We ran r2SCAN on an O atom (neighbours Ga at 1.88 Å (which has 3 O), Ga at 1.88 Å (4 O), Zn at 2.09 Å (4 O); 2.52 Å from the defect) at an O vacancy (charge +1; the missing O was bonded to 2 Ga and 2 Zn; nearest metals Ga at 1.8 Å, Zn at 2.0 Å, Zn at 2.3 Å, Ga at 2.4 Å and Ga at 3.6 Å) in a-InGaZnO₄ cooled at a rate of 3 × 10¹² K/s (remark: a learned potential made the glass; this form is never the stable one in HSE06) and found that its net s spin on the atom (in its PAW sphere) is 0.005 electrons and its net p spin on the atom (in its PAW sphere) is 0.048 electrons.